Calculated properties

aqueous oxidation of the Si-H bond of Si-H on the dimer of a nine-atom cage cut from Si(100) and capped with H (a cluster model of silicon) by peracetic acid with HF, extra explicit H2O: 3, etchant: 1 M and preassociated, oxidation: single-step
functional: r2SCAN-D4/SMD//B3LYP-D4
remark: this method missed its lab check; another saddle is lower in this method
maximum Gibbs energy rise from the reactants or any minimum to a later transition state at 25 °C: 81.4 kJ mol⁻¹
log10 of the Eyring rate constant per bond (s⁻¹) at 25 °C and 1 M preassociated etchant: -1.5

wet chemical oxidation of the Ge-Si bond in SiGe (cluster model GeH(OH)₂-SiH₃) by aqueous H₂O₂, 3 further explicit waters, etchant at 1 mol/L, a second alternative to the lowest path found, multistep oxidation
functional: r2SCAN-D4/SMD//B3LYP-D4
remark: this method missed its lab check; rough, as a constrained structure stands in for a saddle; ωB97M-V's barriers for Ge and SiGe are far above those from measured etch rates
maximum Gibbs energy rise from the reactants or any minimum to a later transition state at 25 °C: 71.3 kJ mol⁻¹

the aqueous cleavage of the Si-O bond of SiF-O at a corner of the cube Si8O12, whose other corners bear H (a cluster model of SiO2) by HF, 3 further explicit waters, etchant at 1 mol/L, associative path
functional: LC-ωPBE-D3(BJ)/SMD//B3LYP-D4
remark: this method missed its lab check
maximum Gibbs energy rise from the reactants or any minimum to a later transition state at 25 °C: 65.7 kJ mol⁻¹
log₁₀(k_TST/s⁻¹) per bond (25 °C, [etchant] = 1 M): 1.3

cleavage of the Ti–O bond by aqueous HF₂⁻ in the Ti(OH)₃-OTi(OH)₃ cluster model of TiO₂, pathway with the entering group first bound to the metal, at 1 M etchant with 4 more explicit waters
functional: r2SCAN-D4/SMD//B3LYP-D4
remark: this method missed its lab check; the metal has fewer neighbors than in many solids, so may react far more easily than its film; the metal may hold too few waters; ωB97M-V's barriers on metals are below measured ones; forms with a further bridge, which can be much lower, were left out
maximum Gibbs energy rise from the reactants or any minimum to a later transition state at 25 °C: 44.4 kJ mol⁻¹
log₁₀(k_TST/s⁻¹) per bond (25 °C, [etchant] = 1 M): 5.0

HCl attack on Ge(OH)₃-Cl with Ge–Cl cleavage in water, 3 additional explicit water molecules, 1 M preassociated etchant, associative pathway
functional: ωB97M-V/C-PCM//B3LYP-D4
remark: this method missed its lab check
maximum Gibbs energy rise from the reactants or any minimum to a later transition state at 25 °C: 20.4 kJ mol⁻¹
log10 of the Eyring rate constant per bond (s⁻¹) at 25 °C and 1 M preassociated etchant: 9.2

the aqueous cleavage of the Sc-N bond of Sc(OH)F(H2O)-NHSc(OH)2(H2O) (a cluster model of ScN) by acid hydrolysis with H3O⁺, 3 further explicit waters, etchant at 1 mol/L, hydrolysis
functional: ωB97M-V/C-PCM//B3LYP-D4
remark: this method missed its lab check; the metal has fewer neighbors than in many solids, so may react far more easily than its film; the metal may hold too few waters; ωB97M-V's barriers on metals are below measured ones; forms with a further bridge, which can be much lower, were left out
maximum Gibbs energy rise from the reactants or any minimum to a later transition state at 25 °C: 59.6 kJ mol⁻¹
log₁₀(k_TST/s⁻¹) per bond (25 °C, [etchant] = 1 M): 2.4

H₃PO₄-promoted Si–N hydrolysis of the silicon nitride model cluster Si(NH₂)₃-NH₂ in water, 3 extra explicit H2O, [etchant] = 1 M, associative pathway
functional: DLPNO-CCSD(T)/CBS//B3LYP-D4 plus ωB97M-V/SMD solvation
remark: this method missed its lab check; ωB97M-V's Si-N barriers are far below those from measured etch rates
maximum Gibbs energy rise from the reactants or any minimum to a later transition state at 25 °C: 45.2 kJ mol⁻¹
log₁₀(k_TST/s⁻¹) per bond (25 °C, [etchant] = 1 M): 4.9

Si-O bond breaking by HF(aq) in SiO₂ modeled as a Si(OH)₃-OSi(OH)₃ cluster, without additional explicit water molecules, etchant 1 mol L⁻¹, associative route
functional: ωB97M-V/C-PCM//B3LYP-D4
remark: this method missed its lab check
maximum Gibbs energy rise from the reactants or any minimum to a later transition state at 25 °C: 100.0 kJ mol⁻¹
log₁₀(k_TST/s⁻¹) per bond (25 °C, [etchant] = 1 M): -4.7

the aqueous cleavage of the Ge-Ge bond of Ge(GeH3)(OH)2-GeH3 (a cluster model of germanium) by F⁻, 4 further explicit waters, etchant at 1 mol/L, associative path
functional: ωB97M-V/SMD//B3LYP-D4
remark: this method missed its lab check; ωB97M-V's barriers for Ge and SiGe are far above those from measured etch rates
maximum Gibbs energy rise from the reactants or any minimum to a later transition state at 25 °C: 110.2 kJ mol⁻¹
log₁₀(k_TST/s⁻¹) per bond (25 °C, [etchant] = 1 M): -6.5
log k2 (Eyring, per bond, k2 in M⁻¹ s⁻¹, 25 °C, infinite dilution): -6.5

HF-mediated Ge–O bond cleavage in Ge(GeH₃)₂(OH)–OGeH₃ in water, a cluster model of germanium's native oxide, explicit solvation by 3 further H2O, 1 mol dm⁻³ etchant, associative mechanism as an alternative to the lowest route found
functional: ωB97M-V/SMD//B3LYP-D4
remark: this method missed its lab check
maximum Gibbs energy rise from the reactants or any minimum to a later transition state at 25 °C: 57.7 kJ mol⁻¹

hydrolytic cleavage of the silicon–oxygen bond of the SiO₂ model compound Si(OH)F₂-OSiH₃ by H2O in an aqueous medium, 1 further explicit water, in pure water, an alternative to the lowest path found, associative path
functional: DLPNO-CCSD(T)/CBS//B3LYP-D4 plus ωB97M-V/SMD solvation
remark: this method missed its lab check
maximum Gibbs energy rise from the reactants or any minimum to a later transition state at 25 °C: 78.6 kJ mol⁻¹

silicon nitride Si-N scission by HF₂⁻ with NH₄⁺ (aqueous, cluster model Si(NH₂)(OH)₂-NH₂), 3 additional explicit water molecules, 1 M preassociated etchant, associative pathway
functional: LC-ωPBE-D3(BJ)/SMD//B3LYP-D4
remark: this method missed its lab check; ωB97M-V's Si-N barriers are far below those from measured etch rates
maximum Gibbs energy rise from the reactants or any minimum to a later transition state at 25 °C: 23.9 kJ mol⁻¹
log10 of the Eyring rate constant per bond (s⁻¹) at 25 °C and 1 M preassociated etchant: 8.6

acid-hydrolytic rupture of the Si–N linkage of SiF₃-NHSiH₃ (a molecular model of silicon nitride) by H₃O⁺ in aqueous media, 4 extra explicit H2O, [etchant] = 1 M, associative pathway
functional: LC-ωPBE-D3(BJ)/SMD//B3LYP-D4
remark: this method missed its lab check; probably too high, as the hydronium must stay beside the bond; ωB97M-V's Si-N barriers are far below those from measured etch rates
maximum Gibbs energy rise from the reactants or any minimum to a later transition state at 25 °C: 39.3 kJ mol⁻¹
log₁₀(k_TST/s⁻¹) per bond (25 °C, [etchant] = 1 M): 5.9

aqueous cleavage of the Si-O bond of SiF3-OAl(OH)3⁻ (a cluster model of a silicate of Al) by acid hydrolysis with H3O⁺, 3 extra explicit H2O, [etchant] = 1 M, associative pathway
functional: ωB97M-V/SMD//B3LYP-D4
remark: this method missed its lab check; the metal has fewer neighbors than in many solids, so may react far more easily than its film; the metal may hold too few waters; forms with a further bridge, which can be much lower, were left out
maximum Gibbs energy rise from the reactants or any minimum to a later transition state at 25 °C: 43.3 kJ mol⁻¹
log₁₀(k_TST/s⁻¹) per bond (25 °C, [etchant] = 1 M): 5.2

aqueous-phase rupture of the Si–O linkage in Si(OSiH₃)₂(OH)-OH, a cluster mimicking SiO₂, by a pair of HF molecules, 3 additional explicit water molecules, 1 M preassociated etchant, associative pathway
functional: PBE0-D3(BJ)/SMD//B3LYP-D4
remark: this method missed its lab check
maximum Gibbs energy rise from the reactants or any minimum to a later transition state at 25 °C: 65.2 kJ mol⁻¹
log10 of the Eyring rate constant per bond (s⁻¹) at 25 °C and 1 M preassociated etchant: 1.4

hydrolytic cleavage of the zirconium–oxygen bond of the ZrO₂ model compound Zr(OH)₃-OZr(OH)₃ by H2O in an aqueous medium, 3 extra explicit H2O, pure water, hydrolysis reaction
functional: LC-ωPBE-D3(BJ)/SMD//B3LYP-D4
remark: this method missed its lab check; the metal has fewer neighbors than in many solids, so may react far more easily than its film; the metal may hold too few waters; ωB97M-V's barriers on metals are below measured ones; forms with a further bridge, which can be much lower, were left out
maximum Gibbs energy rise from the reactants or any minimum to a later transition state at 25 °C: 51.5 kJ mol⁻¹
log10 of the Eyring rate constant per bond (s⁻¹) in pure water at 25 °C: 3.8